Calculated properties

Formula  Case  Theory  Energy relative to the unstrained cell [meV/atom]  Mean in-plane stress, positive in tension [N/m]
HfSe2  atomically thin sheet, +0.5% in-plane biaxial strain  PBE  0.669  0.551